Computed values

With HSE06, we obtain for the (010) LaPtGeSi surface (space group P21/m) (13.0 Å film) a work function of 3.91 eV. With HSE06, we obtain for the (110) B2CS surface (space group I-42d) (10.2 Å film) a calculated band gap of 1.49 eV. Calculations on Sn on the P site (SnP) (site 4 of 6) in RuP3 (space group P-1) (1 in 36) with HSE06 yield a calculated widest gap near the Fermi level of 1.436 eV and a calculated gap between filled and empty levels of 0.000 eV. With PET-MAD-S 1.6 (machine-learned potential), we obtain for Se substituting for Sb (next to 1 Ga and 3 In) in In2Ga6As5Sb3 (space group P3m1) (1 in 9) a substitution energy of -1.08 eV.